Calculated properties

We ran r2SCAN on HSE06 geometries on Ir at an interstitial site in alpha-aluminum(III) oxide [R$\bar{3}$c, No. 167] (charge +2, spin 1/2, about Ci symmetry, nucleus: Al with 6 O at 1.82 to 2.08 Å, 2.87 Å from the atom with the most spin, mean of 2 alike) (remark: the isotropic part lacks core polarization) and found that its isotropic component of the aluminum-27 hyperfine interaction is -2.93 MHz and its axial part b of the aluminum-27 hyperfine interaction (A∥ = A$_{iso}$ + 2b) is 0.57 MHz. When Be on Al's site next to Ti on Al's site in wurtzite AlN [P63mc] (charge +1, spin 1/2, about Cs symmetry, nucleus: Al with 4 N at 1.89 to 1.90 Å, 2.84 Å from the atom with the most spin) is calculated with DFT-HSE06 (remark: the isotropic part lacks core polarization), the isotropic component of the aluminum-27 hyperfine interaction is 6.75 MHz and the axial part b of the aluminum-27 hyperfine interaction (A∥ = A$_{iso}$ + 2b) is 0.41 MHz.